Calculated properties

crystal	space group	functional	result
Sr4Zn2As2BiSb	Cm	GGA-PBEsol	mean distance from Bi to its 2 nearest neighbours 2.690 Å; mean distance from Sb to its 2 nearest neighbours 2.637 Å
Rb3NaAu2BiSb	Pm	HSE	mean distance from Bi to its 2 nearest neighbours 2.742 Å
Ca4Zn2N2BiSb	Pm	r²SCAN	mean distance from Bi to its 2 nearest neighbours 2.621 Å; mean distance from Sb to its 2 nearest neighbours 2.571 Å
BiSbP2S2	P1	HSE06+D3	mean distance from Bi to its 2 nearest neighbours 2.624 Å
Bi3SbP4S4	P1	HSE06+D3	mean distance from Bi to its 2 nearest neighbours 2.624 Å
Sc2BiSbS4	C2	GGA-PBEsol	mean distance from Bi to its 2 nearest neighbours 2.740 Å; mean distance from Sb to its 2 nearest neighbours 2.688 Å
Rb6Li2Ag4BiSb3	Cm	HSE	mean distance from Bi to its 2 nearest neighbours 2.774 Å; mean distance from Sb to its 2 nearest neighbours 2.711 Å